First-principles data

Within DFT-LDA, a neutral vacancy on the O sublattice (V_O) (next to 1 Zr) in La6ZrO12 [R-3, rhombohedral] (38-atom host supercell, chemical potentials taken from the elemental phases) (remark: doubtful: it includes the strain energy of another functional's geometry) is found to have a defect formation energy of 0.15 eV. Within r2SCAN meta-GGA, the (010) surface of PbCdSnTe3 [Imm2] (9.4 Å film) is found to have a surface energy of 0.23 J/m2.